With MACE-MPA-0+D3(BJ) (machine-learned potential), we obtain for a sheet of BiSbSeTe2 in R-3m (1 layer) a cleavage energy of 0.44 J/m2.

Calculations on a freestanding sheet of Co2NiTe6 in P-31m (layer number N = 1) with r2SCAN+rVV10 yield a cleavage energy of 0.65 J/m2.

Calculations on a sheet of Pd2Se3 in Cmcm (2 layers) with PET-OMAD-S+D3(BJ) (machine-learned potential) yield a cleavage energy of 0.74 J/m2.

Calculations on a freestanding sheet of Be2H3BO5 in P1 (thickness of 2 layers) with r2SCAN+D3(BJ) yield a cleavage energy of 3.00 J/m2.

Calculations on a freestanding sheet of TiCl2 in R3m (thickness of 2 layers) with r2SCAN+D3(BJ) yield a cleavage energy of 0.34 J/m2.

Calculations on a freestanding sheet of SiSTe in P21/c (thickness of 2 layers) with HSE06+D3 yield a cleavage energy of 0.15 J/m2.

Calculations on a sheet of NbWS2Se2 in C2/m (2 layers) with r2SCAN+D3(BJ) yield a cleavage energy of 0.49 J/m2.

Calculations on a freestanding sheet of TaSn2PtSe8 in Pm (thickness of 2 layers) with rVV10 yield a cleavage energy of 0.41 J/m2.